| crystal | space group | case | functional | remark | result |
|---|---|---|---|---|---|
| NbO(AsO4) | P4/n | Nb on As's site | r2SCAN with HSE06 band edges | - | number of unpaired electrons in the +3 charge state 1; number of unpaired electrons in the +2 charge state 0.00; number of unpaired electrons in the 0 charge state 0.00 |
| Ba4B2ON4 | Cmce | N on O's site | r2SCAN with HSE06 band edges | - | number of unpaired electrons in the +1 charge state 2; number of unpaired electrons in the 0 charge state 1; number of unpaired electrons in the -1 charge state 0.00 |
| W3Te2Se4 | P-6m2, hexagonal | tungsten vacancy defect, site 1a at 0 0 0 | r2SCAN+rVV10 with HSE06 band edges | - | number of unpaired electrons in the +2 charge state 0.00; number of unpaired electrons in the +1 charge state 1 |
| CaAg2O4 | I4_1/a, tetragonal | silver vacancy defect | r2SCAN with HSE06 band edges | - | number of unpaired electrons in the +3 charge state 0.00; number of unpaired electrons in the +2 charge state 1; number of unpaired electrons in the +1 charge state 0.00; number of unpaired electrons in the 0 charge state 1; number of unpaired electrons in the -1 charge state 0.00 |
| C16H8F4N2S2 | P2_1/c, monoclinic | oxygen substituting for fluorine, site 4e at 0.17 0.05 0.11 | r2SCAN+rVV10 with HSE06 band edges | - | number of unpaired electrons in the 0 charge state 1; number of unpaired electrons in the -1 charge state 0.00 |
| BeGeN2 | I-42d, tetragonal | germanium self-interstitial | r2SCAN with HSE06 band edges | - | number of unpaired electrons in the +4 charge state 0.00; number of unpaired electrons in the +3 charge state 1; number of unpaired electrons in the +2 charge state 0.00; number of unpaired electrons in the 0 charge state 0.00; number of unpaired electrons in the -1 charge state 1 |
| SrY2O4 | Fd-3m, cubic | oxygen self-interstitial | r2SCAN with HSE06 band edges | - | number of unpaired electrons in the +1 charge state 1; number of unpaired electrons in the 0 charge state 0.00; number of unpaired electrons in the -1 charge state 1; number of unpaired electrons in the -2 charge state 0.00 |
| AgCuAl2Te4 | I-42m, tetragonal | copper antisite on the aluminum site | r2SCAN+rVV10 with HSE06 band edges | further charges may be stable | number of unpaired electrons in the -1 charge state 1; number of unpaired electrons in the -2 charge state 0.00 |
| CaVAsO6 | P-31c, trigonal | oxygen vacancy defect | r2SCAN with HSE06 band edges | further charges may be stable; By its imaginary polar vibration the perfect crystal would distort at 0 K, and these numbers are for the undistorted form | number of unpaired electrons in the +2 charge state 0.00; number of unpaired electrons in the +1 charge state 1 |
| chalcopyrite GaAlAs2 | I-42d, tetragonal | aluminum self-interstitial | r2SCAN with HSE06 band edges | further charges may be stable | number of unpaired electrons in the +3 charge state 0.00; number of unpaired electrons in the +2 charge state 1; number of unpaired electrons in the +1 charge state 0.00 |
| Ba3Hf2O7 | I4/mmm, tetragonal | hafnium self-interstitial | r2SCAN with HSE06 band edges | - | number of unpaired electrons in the +4 charge state 0.00; number of unpaired electrons in the +3 charge state 1; number of unpaired electrons in the +2 charge state 0.00 |
| La3CuSiSe7 | P6_3, hexagonal | silicon vacancy defect | r2SCAN+rVV10 with HSE06 band edges | further charges may be stable | number of unpaired electrons in the +1 charge state 1; number of unpaired electrons in the 0 charge state 0.00; number of unpaired electrons in the -2 charge state 0.00; number of unpaired electrons in the -4 charge state 0.00 |
| Ba3V2O8 | R-3m | Mo on V's site | r2SCAN with HSE06 band edges | - | number of unpaired electrons in the +1 charge state 0.00; number of unpaired electrons in the 0 charge state 1 |
| luzonite-type InGa3As4 | - | vanadium substituting for gallium | r2SCAN+rVV10 with HSE06 band edges | - | number of unpaired electrons in the 0 charge state 2 |
| Cu6Zn3As4S12 | R3 | F on S's site, site 9b at 0.11 0.36 0.74 | r2SCAN with HSE06 band edges | further charges may be stable | number of unpaired electrons in the 0 charge state 1; number of unpaired electrons in the -1 charge state 0.00; number of unpaired electrons in the -3 charge state 0.00 |
| CaAl2Si2-type BaCd2As2 | P-3m1 | interstitial Cd | r2SCAN+rVV10 with HSE06 band edges | further charges may be stable | number of unpaired electrons in the +2 charge state 0.00; number of unpaired electrons in the +1 charge state 1; number of unpaired electrons in the 0 charge state 0.00 |
| kesterite-type Cu2ZnSnS4 | - | zinc antisite on the tin site | r2SCAN with HSE06 band edges | - | number of unpaired electrons in the 0 charge state 0.00; number of unpaired electrons in the -1 charge state 1; number of unpaired electrons in the -2 charge state 0.00 |
| YZnAsO | P4/nmm, tetragonal | zirconium substituting for yttrium | r2SCAN with HSE06 band edges | further charges may be stable | number of unpaired electrons in the +1 charge state 0.00; number of unpaired electrons in the 0 charge state 1 |
| pseudobrookite-type Al2TiO5 | - | gallium substituting for titanium | r2SCAN with HSE06 band edges | further charges may be stable | number of unpaired electrons in the +1 charge state 0.00; number of unpaired electrons in the 0 charge state 1; number of unpaired electrons in the -1 charge state 0.00 |
| Hf3GeO8 | P-43m, cubic | aluminum substituting for hafnium | r2SCAN with HSE06 band edges | - | number of unpaired electrons in the +1 charge state 0.00; number of unpaired electrons in the 0 charge state 1; number of unpaired electrons in the -1 charge state 0.00 |
| Ca2TiSnSi2O10 | P-1, triclinic | silicon vacancy defect | r2SCAN with HSE06 band edges | further charges may be stable | number of unpaired electrons in the -4 charge state 0.00 |
| Cu10Te4S13 | Cm | Cu on Te's site, site 2a at 0.21 0 0.53 | r2SCAN with HSE06 band edges | further charges may be stable | number of unpaired electrons in the 0 charge state 3; number of unpaired electrons in the -2 charge state 1 |
| 4H-SiC | P6_3mc, hexagonal | argon in an interstitial position | r2SCAN with HSE06 band edges | - | number of unpaired electrons in the +2 charge state 0.00; number of unpaired electrons in the +1 charge state 1; number of unpaired electrons in the 0 charge state 0.00 |
| Ba2GeO4 | P2_1/c, monoclinic | iron substituting for germanium | r2SCAN with HSE06 band edges | further charges may be stable | number of unpaired electrons in the +2 charge state 2; number of unpaired electrons in the +1 charge state 3; number of unpaired electrons in the 0 charge state 4; number of unpaired electrons in the -1 charge state 5; number of unpaired electrons in the -2 charge state 4 |
| Sc2(CN2)3 | R-3c, rhombohedral | scandium self-interstitial | r2SCAN with HSE06 band edges | further charges may be stable | number of unpaired electrons in the +3 charge state 0.00; number of unpaired electrons in the +2 charge state 1; number of unpaired electrons in the +1 charge state 0.00; number of unpaired electrons in the -1 charge state 0.00; number of unpaired electrons in the -3 charge state 0.00 |
| GaNbO4 | C2/m, monoclinic | titanium substituting for niobium | r2SCAN with HSE06 band edges | - | number of unpaired electrons in the +2 charge state 1; number of unpaired electrons in the +1 charge state 0.00; number of unpaired electrons in the 0 charge state 1; number of unpaired electrons in the -1 charge state 0.00 |
| Mg5CdO6 | C2/m, monoclinic | oxygen vacancy defect, site 8j at 0.24 0.18 0.24 | r2SCAN with HSE06 band edges | further charges may be stable | number of unpaired electrons in the +2 charge state 0.00; number of unpaired electrons in the +1 charge state 1; number of unpaired electrons in the 0 charge state 0.00 |
| CaSn2F6 | P-1 | In on Sn's site, site 2i at 0.49 0.24 0.13 | r2SCAN+rVV10 with HSE06 band edges | - | number of unpaired electrons in the +1 charge state 0.00; number of unpaired electrons in the 0 charge state 1; number of unpaired electrons in the -1 charge state 0.00 |
| BaZnSnS4 | Fdd2, orthorhombic | lanthanum substituting for barium, site 8a at 0 0 0.0 | r2SCAN+rVV10 with HSE06 band edges | - | number of unpaired electrons in the +1 charge state 0.00; number of unpaired electrons in the 0 charge state 1; number of unpaired electrons in the -1 charge state 0.00 |
| SrSc2F8 | C2/m, monoclinic | magnesium substituting for scandium | r2SCAN with HSE06 band edges | - | number of unpaired electrons in the 0 charge state 1; number of unpaired electrons in the -1 charge state 0.00 |
| BaTa2V2O11 | R-3m, rhombohedral | barium vacancy defect | r2SCAN with HSE06 band edges | By its imaginary polar vibration the perfect crystal would distort at 0 K, and these numbers are for the undistorted form | number of unpaired electrons in the +1 charge state 1; number of unpaired electrons in the 0 charge state 0.00; number of unpaired electrons in the -2 charge state 0.00 |
| C4H4BrN2NaO3 | C2/c, monoclinic | nitrogen vacancy defect, site 8f at 0.25 0.49 0.99 | r2SCAN+rVV10 with HSE06 band edges | - | number of unpaired electrons in the +1 charge state 0.00; number of unpaired electrons in the 0 charge state 1; number of unpaired electrons in the -1 charge state 0.00 |